| compound | system | functional | Bader charge of the reacting N atom at the transition state [e] | Bader charge of the reacting H atom at the transition state [e] | Bader charge of the reacting Ga atom at the transition state [e] | Bader charge of the reacting C atom at the transition state [e] |
|---|---|---|---|---|---|---|
| H-covered AlN(0001) with a 2×2 N-adatom reconstruction | reaction Ga(CH3)3(g) + H* → Ga(CH3)2* + CH4(g) (exchange with a surface group; the molecule's C atom bonds to the surface group's H atom, and the rest of the molecule stays on the surface) at a surface N adatom, surface supercell of 1.00 nm² | r²SCAN+rVV10 | -2.12 | 0.35 | 1.41 | -0.43 |